Simulation summary

formula & symmetry & method & mean Bader basin volume (Sr) [Å³] & mean Bader basin volume (Sc) [Å³] & mean Bader basin volume (Mo) [Å³] & mean Bader basin volume (O) [Å³] \\
\hline
Sr$_{2}$ScMoO$_{6}$ & C2/m & r2SCAN+U & 16.1 & 8.1 & 9.1 & 13.3 \\